{"formula": "CuPt-ordered InAs₀.₅Sb₀.₅", "xc": "DFT-LDA", "remark": "without LO-TO splitting", "maximum zone-center phonon frequency (no LO-TO splitting) [1/cm]": 211}
{"formula": "trigonal ScB₅N₆", "sg": "P3m1", "xc": "MACE-MPA-0 (machine-learned potential)", "remark": "without LO-TO splitting", "maximum zone-center phonon frequency (no LO-TO splitting) [1/cm]": 1204}